Ni3 Pt2 Rh1 [No. 156]; HSE06 hybrid DFT; calculated band gap 0.00 eV
Ag1 Al1 Hf1 Pd1 [No. 131]; DFT (PBEsol) (remark: doubtful); energy relative to the ordered F-43m structure 7.646 meV/atom
palladium monogermanide (PdGe) [No. 63]; PET-MAD-S 1.6 (machine-learned potential); K0 117 GPa
Mn1 Na3 O4 [No. 121]; HSE06 hybrid DFT; maximum atom-resolved spin moment 1.814 μB
C6H23N3NiO7Se [No. 2]; HSE06 hybrid DFT; net magnetic moment μ 0.05 Bohr magnetons per atom
Mg2 Pt3 Sc2 [No. 166]; r2SCAN meta-GGA; lattice parameter along the a axis 4.578 angstrom; unit-cell parameter c 21.45 angstrom; crystallographic density Dx 9.259 g cm⁻³; nearest-neighbor distance averaged over all atoms 2.699 angstrom
BaSrP2F10 [Imm2]; DFT (PBEsol) (remark: doubtful: it relaxed to a cell whose proportions differ from the given one's by over 8%); hole conductivity effective mass (directional harmonic mean) 1.272 m0
CaNiO2 [P4/mmm], at 12 GPa; HSE06 hybrid DFT; net magnetic moment μ 0.00 Bohr magnetons per atom